First-principles data

formula	space group	system	theory	remark	result
CsRb2TcO4	I-42m	-	SG4	-	shear modulus (VRH average) 9.80 GPa; Young's modulus E in the Hill approximation 26.26 GPa; C11 65.32 GPa; C12 21.38 GPa; C13 19.65 GPa; C33 24.76 GPa
CaIrCoSi2	I-4m2	-	PBEsol+SOC	-	density of electronic states g(E) within roughly 0.2 eV on either side of the Fermi level 0.348 states/eV per atom
Cu3Au-type Mn3Sb	-	-	r²SCAN	-	calculated bandgap energy 0.00 eV
Ga2Al3P4As	Imm2	(010) facet, 7.8 Å film	HSE06	-	surface energy γ 0.88 J/m2
In6AlP6Sb	R3m	-	PBE0	-	calculated maximum gap around the Fermi energy 0.550 eV; calculated energy separation between the highest filled and lowest empty states 0.550 eV
GaAl2P3	Pm	S_P (site 4 of 6), 1 in 12	PBEsol	-	substitutional energy 0.29 eV
Zr7CN6	C2/m	neutral V_Zr (site 3 of 4), 42-atom cell	r²SCAN	-	average nearest-neighbor outward relaxation at the defect site 0.089 Å; largest displacement of a host atom 0.096 Å
Mg2IrSi2	P4/mbm	-	MACE-MPA-0 (machine-learned potential)	-	ΔEf -0.41 eV atom⁻¹
Ti2ZnN	Cmcm	-	PBEsol	-	cell volume per atom 12.3 Å3/atom
BaCo3NiO8	R-3m	Rh_Ni, 1 in 4	r2SCAN+rVV10	-	calculated maximum gap around the Fermi energy 0.268 eV
NiBiF5	C2/c	-	r2SCAN+rVV10	not the ground state	calculated maximum gap around the Fermi energy 2.901 eV; calculated energy separation between the highest filled and lowest empty states 2.901 eV
Zr2Ti3Ge4	P2_1/c	(100) facet, 13.0 Å film	r²SCAN	-	average nearest-neighbor distance 2.600 Å; slab thickness d between the centres of the outermost atoms 11.96 Å; smallest interatomic separation 2.527 Å